DFT results

Q: What does transition-state theory on ωB97M-V//r2SCAN+rVV10 with a CCSD(T) cluster correction give for the reaction O-Si(OEt)3* + H2O → O-Si(OH)(OEt)2* + EtOH (co-reactant's ligand exchange; following O-H* + Si(OEt)4 → O-Si(OEt)3* + EtOH; the grafted Si is bonded to one O of the surface) on a-SiO2 with 4.1 OH/nm² (1.45 nm² simulation cell) (remark: r2SCAN+rVV10 missed its lab check on barriers; a higher saddle may lie on the way; a lower path may exist; one patch of a glass that a learned potential made)?
A: The log10 of the surface reaction rate constant in s⁻¹, starting from the adsorbed state, at 300 °C is 0.8 and the log10 of the surface reaction rate constant in s⁻¹, starting from the adsorbed state, at 400 °C is 2.3.

Task: estimate the harmonic transition-state theory on optB88-vdW//rev-vdW-DF2 result for the dissociation of adsorbed CH3CH2CH2 into adsorbed CH3CHCH2 and H on the Al/Co-terminated CoAl(110) surface (remark: the same calculation in rev-vdW-DF2 missed its lab check on barriers).
Answer: log10 of the rate constant of the forward reaction in s⁻¹ at 200 °C 10.9, log10 of the rate constant of the forward reaction in s⁻¹ at 300 °C 11.1, log10 of the rate constant of the forward reaction in s⁻¹ at 400 °C 11.3 and log10 of the reverse rate constant in s⁻¹ at 300 °C, per site at unit coverages 4.8